Computed values

Q: What does DFT-HSE06 give for magnesium orthogermanate (Mg2GeO4) [Imma]?
A: The calculated energy gap is 5.0 eV.
Experiment gives Mg2GeO4 (spinel, Fd-3m) an optical gap of 5.1 eV (film, spectroscopic ellipsometry).